amorphous In-Zn-O with In:Zn = 1:2, Zn atom (bonded to 4 O; 3.05 Å from the defect) at interstitial H (charge +1; as a hydroxyl; nearest metals Zn at 2.3 Å, Zn at 2.4 Å, Zn at 2.6 Å, Zn at 2.6 Å and Zn at 2.6 Å) / LAK on r2SCAN geometries (remark: such values missed their lab check; a learned potential made the glass) / QCC C_Q for Zn-67 28.7 MHz
monoclinic hafnium oxide, V_O–Si_Hf pair, on the O site with 3 Hf neighbours at a mean 2.08 Å, net spin 0 μB at charge +2 and 1 μB at charge +1 / HISS + one-dimensional multiphonon theory with HSE06 coupling (remark: one charge is never the lowest (negative U); from an extrapolated curve; other routes probably dominate; such values missed their lab check badly, and real capture can be far faster) / direct multiphonon electron capture cross-section at 300 K, charge state +2 2.5e-15 cm²
reaction Al(C2H5)* + H* → Al* + C2H6* on Al/Cu-terminated θ-CuAl2(101) / harmonic transition-state theory on r2SCAN+rVV10//rev-vdW-DF2 (remark: the same calculation in rev-vdW-DF2 missed its lab check on barriers) / log10 of the forward rate constant in site⁻¹ s⁻¹ at 200 °C and unit coverages -4.2 / log10 of the forward rate constant in site⁻¹ s⁻¹ at 300 °C and unit coverages -1.2 / log10 of the forward rate constant in site⁻¹ s⁻¹ at 400 °C and unit coverages 0.9 / log10 of the reverse rate coefficient in s⁻¹ per surface site at 300 °C, for unit coverages of the reacting species -1.1
amorphous In-Ga-Zn-O (In:Ga:Zn = 1:3:2), Ga atom (bonded to 4 O; 3.49 Å from the defect) at interstitial H (charge -1; as H on metal; nearest metals Ga at 1.8 Å, Zn at 1.8 Å, Zn at 2.8 Å, In at 2.9 Å and Ga at 3.1 Å) / LAK on r2SCAN geometries (remark: such values missed their lab check; a learned potential made the glass; usually not the lowest form at this charge) / ⁷¹Ga C_Q -14.9 MHz
7.5 HF/nm² adsorbed on hydroxylated monoclinic ZrO₂(001) with an initial bridging-OH coverage of 7.5 nm⁻², removal of one surface atom as ZrF4(g), 1.07 nm² cell / rev-vdW-DF2//r2SCAN+rVV10 (remark: not checked against measurements; a rebuilt layer, which a real surface needn't reach; an upper bound) / energy of removal at the most favourable site found, using surface ligands where any are needed 4.71 eV
c-silicon, Zn_Si–C_Si pair, in its lowest form at each charge / DD-r2SCAN / relaxation volume at charge -1, Fermi level at the top of the valence band -22.1 Å³ / relaxation volume at charge -1, Fermi level at the bottom of the conduction band -19.4 Å³ / biaxial strain coefficient of the defect formation energy ((001) plane, tensile positive), lowest value over all orientations, charge state -1, Fermi energy at the valence-band edge 134 meV/% / largest (most positive) strain derivative of the formation energy among defect orientations, (001) biaxial tension, charge state -1, Fermi level at the valence band maximum 193 meV/% / minimum ∂E_form/∂ε over orientations, uniaxial tension along [110] with lateral relaxation, charge state -1, Fermi level at Ev 54 meV/% / max ∂E_form/∂ε for [110] uniaxial stress, tension positive, maximum taken over orientations, charge state q = -1, εF = VBM 126 meV/%
β-Si₃N₄(0001) with 6.0 NH₂/nm² and 6.0 NH/nm², band of the antisymmetric N-C stretch of CH3 bonded to N (mixed with the rock of CH3 bonded to N; 2 modes per cell) at the reacting site after the step N-H* + HfCp(NMe2)3 → N-Hf(C5H5)(NMe2)2* + HNMe2, 1.5 nm² cell / PBEsol (remark: not checked against measurements; the product may have lower forms) / out-of-plane IR intensity per cell 23 km/mol
freestanding Hf₀.₅Zr₀.₅O₂ membrane with (101) faces and 6 cation layers, derived from the tetragonal P42/nmc polymorph, indexed on a 3.6 × 3.6 × 5.2 Å cell, Hf and Zr in alternate planes, bare, doped with 1 Ce for Hf per 45 Å² cell, dopants in the second cation layer / LDA on r2SCAN+rVV10 geometries (remark: not checked against measurements) / doping energy per Ce atom, fluorite CeO₂ source and m-HfO₂ sink 0.267 eV per Ce / change in vacuum-level offset upon doping (face nearer the dopants minus far face) -0.04 eV
parallel bilayer of GaSe-type AlS in AbbA BccB stacking, sites lettered from the bottom, anions in capitals / rev-vdW-DF2 with spin-orbit coupling (remark: not checked against measurements) / valence band edge vs. the vacuum level above the top surface (at 0.27 of the way along Γ→K) -6.199 eV / layer 1 contribution to the VBM (layers counted from the bottom) 51 % / layer 2 contribution to the VBM (layers counted from the bottom) 49 % / CB edge position (M point) vs. top vacuum level -4.372 eV / share of the CBM partial charge density in layer 1 from the bottom 40 % / share of the CBM partial charge density in layer 2 from the bottom 60 %
AlN(0001), with three F for every four top Al atoms, surface Al atom (bonded to 3 N, and to S of the adsorbate; 1.7 Å below the adsorbate-free surface's top heavy atom) beside intact adsorbed H2S, coverage 1.00 per nm² / HSE06 ΔSCF on r2SCAN+rVV10 geometries (remark: its lab check passed, but had no case like this; the slab has an unscreened polarization field; the slab's own field lowers the top's lines by roughly 0.55 eV against the substrate's; a bond of the surface opens) / aluminum 2p3/2 core-electron binding energy shift (ΔCEBE) from the same level in the substrate 0.16 eV
amorphous In-Zn-O with In:Zn = 2:1, O atom (bonded to 2 In and 2 Zn; 2.83 Å from the defect) at an O vacancy holding two H (charge 0; as two H on metals; the missing O was bonded to 4 In; nearest metals In at 2.1 Å, In at 2.3 Å, In at 2.4 Å, In at 2.8 Å and Zn at 3.7 Å) / r2SCAN (remark: not checked against measurements; a learned potential made the glass; with the core hole its sign may differ) / initial-state O 1s core-level binding energy shift relative to the O average in the defect-free film 0.01 eV / initial-state chemical shift of the O 1s XPS binding energy from the same atom's defect-free value 0.22 eV
HCOOH on C₆H₆/Mo(110) at a precoverage of 1.7 C₆H₆/nm², 1.75 nm² cell / rev-vdW-DF2 (remark: this method missed its lab check on clean surfaces; the clean surface's cell may differ in width) / change in adsorption energy relative to the clean surface (positive = weaker binding) 0.01 eV
diamond-cubic germanium, V_Ge–C_Ge pair, at the measured lattice, charge -2, spin 1, about Cs symmetry, nucleus: Ge with 4 Ge at 2.46 to 2.49 Å, 7.11 Å from the atom with the most spin, mean of 2 alike / HSE06 (remark: the isotropic part lacks core polarization) / isotropic component of the germanium-73 hyperfine tensor -5.09 MHz / b(⁷³Ge) (hyperfine tensor with A∥ = a + 2b) -1.11 MHz
clean Al(111), ordered monolayer of the phosphonic acid C12H24F3O3P (R-PO(OH)2 → RPO3H* + ½ H2, R = 12,12,12-trifluorododecyl), 4.15 molecules per nm², 2 per cell / r2SCAN+rVV10 on rev-vdW-DF2 geometries (remark: this kind of calculation missed its lab check; such changes were mostly too negative; a thicker slab binds a little more weakly) / WF shift vs. uncoated substrate -0.39 eV
InAs(110) (clean surface), surface In atom (bonded to 3 As, and to C of the adsorbate; 0.1 Å below the adsorbate-free surface's top heavy atom) beside the adsorbed product of the step InMe3 → InMe2* + Me*, coverage 0.64 per nm² / r2SCAN+rVV10 (remark: the product may have lower forms) / shortest In–As bond length 2.64 Å / longest In–As bond length 2.76 Å / In(surface)-C(adsorbate) bond distance 2.17 Å
4H-SiC(112̄0), bare, etch step CF3I(g) → CF2 (near the surface, with no covalent bond to it) + F (on 1 Si) + I (on 1 C and 1 Si) (CF3I breaking its C-I bond), 1.07 nm² cell / rev-vdW-DF2//r2SCAN+rVV10 (remark: not checked against measurements) / adsorption energy of the reactant in the initial state, negative when bound -1.00 eV / reaction energy relative to the separated reactants -1.50 eV
zinc-blende boron nitride, O_N–C_B pair, in its lowest form at each charge / HSE06 (remark: not checked against measurements) / change in defect formation energy at +1.5% volumetric strain under hydrostatic deformation, charge state -1, Fermi level at the VBM -228 meV / formation energy shift for q = -1 at EF = EV under +2% in-plane biaxial strain on (001), energetically preferred orientation -876 meV / change in defect formation energy at -1% strain under uniaxial stress along [110] for charge state -1, most favorable orientation, Fermi level at the VBM -128 meV / change in defect formation energy at +1% strain under uniaxial stress along [110] for charge state -1, most favorable orientation, Fermi level at the VBM -296 meV
rutile titanium dioxide, Rh_Ti defect, charge 0, spin 1/2, about C2h symmetry, nucleus: Rh with 6 O at 1.95 to 2.00 Å, part of the defect and with the most spin / HSE06 (remark: transition-metal guests' couplings missed their lab check; the orbital term is left out, and may be large) / rhodium-103 principal hyperfine constant smallest in magnitude 16.2 MHz / second-largest-magnitude principal value of the ¹⁰³Rh hyperfine tensor 17.6 MHz / ¹⁰³Rh principal hyperfine coupling of largest magnitude 83.6 MHz / core-polarization part of the isotropic ¹⁰³Rh hyperfine coupling 13.9 MHz
pristine Si₀.₅Ge₀.₅(100) with buckled dimers in a p(2×2) arrangement, surface Ge atom (bonded to 2 Si and Ge, and to Si of the adsorbate; 0.4 Å below the adsorbate-free surface's top heavy atom) beside reacted Si2H6 (split into SiH3 (on Si) and SiH3 (on Ge)), coverage 0.82 per nm² / r2SCAN ΔSCF on r2SCAN+rVV10 geometries (remark: its lab check passed, but had no case like this; one random arrangement of the alloy; a 3p hole stands in for the 3d one; other products may be lower) / Ge 3d5/2 binding energy (referenced to the vacuum level of the adsorbate-free surface, calibrated to one measured line) 34.03 eV / germanium 3d5/2 core-electron binding energy shift (ΔCEBE) from the same level in the substrate 0.11 eV / initial-state Ge 3d5/2 chemical shift referenced to the substrate signal 0.03 eV / final-state relaxation term in BE(Ge 3d5/2) − BE(substrate Ge 3d5/2) 0.08 eV
zinc-blende ZnS, Si_Zn defect / DD-RSH-CAM / shortest Si–S bond length, q = +2 2.14 Å / magnitude of the Si displacement from its lattice site for defect charge +2 0.02 Å / shortest Si–S bond length, q = 0 2.26 Å / magnitude of the Si displacement from its lattice site for defect charge 0 1.39 Å / shortest Si–S bond length, q = -1 2.38 Å / magnitude of the Si displacement from its lattice site for defect charge -1 1.03 Å
hydrolytic cleavage of the germanium–oxygen bond of the GeO₂ model compound Ge(OH)₃-OGe(OH)₃ by H2O in an aqueous medium, 4 further explicit waters, in pure water, associative path / PBE0-D3(BJ)/SMD//B3LYP-D4 (remark: this method missed its lab check) / reactant-complex free energy at 25 °C, referenced to the free reactants 4.3 kJ/mol / G(first intermediate, adduct) − G(separated reactants) at 25 °C 25.9 kJ/mol / relative free energy at 25 °C of the adduct formed as the second intermediate, with the sum of the isolated reactants set to zero 48.3 kJ/mol / G(INT3, adduct) − G(separated reactants) at 25 °C 32.9 kJ/mol / free energy of the product complex with respect to the isolated reactants at 25 °C 3.2 kJ/mol
hydroxylated bixbyite Y₂O₃(111) surface with 3.1 bridging OH groups per nm², surface Y atom (bonded to 5 O, and to O of the adsorbate; 1.5 Å below the adsorbate-free surface's top heavy atom) beside reacted HCOOH (split into CHO2 (on Y) and H (on O)), coverage 0.52 per nm² / r2SCAN on r2SCAN+rVV10 geometries (remark: other products may be lower) / Bader atomic charge q(Y) in the electronic ground state 2.22 e / final-state partial charge on Y from Bader analysis, including the charge of the core hole 2.52 e
Q³ α-cristobalite SiO₂(101) surface (4.9 SiOH nm⁻²), band of the Si-O stretch of OH bonded to In and Si (one mode per cell) at the reacting site after the step In-O-H* + HfCl4 → In-O-HfCl3* + HCl (earlier: InMe3 binds at O-H and loses Me as CH4, then H2O replaces the grafted group's Me with OH, releasing CH4 (twice)), 1.6 nm² cell / PBEsol (remark: such values missed their lab check in r2SCAN+rVV10; another conformer than in r2SCAN+rVV10; the product may have lower forms) / harmonic frequency 834 1/cm
SiH₄ adsorbed on the Co/Si-terminated (100) surface of CoSi at an acetylacetonate precoverage of 2.6 nm⁻², 1.56 nm² cell, acac: acetylacetonate / RPBE//rev-vdW-DF2 (remark: the same calculation in rev-vdW-DF2 missed its lab check on clean surfaces) / adsorption energy E_ads (negative = bound) -0.27 eV